{"formula": "MnPtGe", "sg": "P63/mmc", "xc": "GGA-PBEsol", "remark": "without LO-TO splitting", "top zone-centre optical mode [cm^-1]": 233}
{"formula": "CuCo5Ge3", "sg": "P63/mcm", "xc": "PET-OMat-S (machine-learned potential)", "remark": "without LO-TO splitting", "top zone-centre optical mode [cm^-1]": 316}
{"formula": "Zn2AgMgTe4", "sg": "Ama2", "xc": "GGA-PBEsol", "remark": "without LO-TO splitting", "top zone-centre optical mode [cm^-1]": 250}
{"formula": "Ti3NbC2N2", "sg": "R3m", "xc": "PET-OMat-S (machine-learned potential)", "remark": "without LO-TO splitting", "top zone-centre optical mode [cm^-1]": 657}